Q: What does LAK give for Mg5Pt3 in Cmmm?
A: The electronic DOS in a window of about ±0.2 eV centered on the Fermi energy is 0.287 states/eV per atom.

Task: estimate the r2SCAN result for Ru3Ni in Cmmm (on the lattice of Fe3Ni).
Answer: electronic DOS in a window of about ±0.2 eV centered on the Fermi energy 1.523 states/eV per atom and avg. Fermi velocity vF 2.932 10⁵ m/s